HSEsol predicts that KGaI₄ (P2₁/c, no. 14) has a theoretical VBM–CBM gap of 3.74 eV.
DFT (r2SCAN) predicts that the (21-31) surface of LaMgIn (P-62m, no. 189) has a γ_surf of 0.99 J m-2.
PBE against the same mixture predicts that SrCaF₄ (P4/mmm, no. 123) (compare: mixture) has a PBE decomposition energy Ed (compound minus competing-phase mixture) of 14 meV per atom.
DFT (PBE) gives SiO₂ (P6₁, no. 169) an E_f of -2.78 eV/atom. When SiO2 (alpha, P3121) is measured, the formation enthalpy is -910.94 kJ/mol (298 K).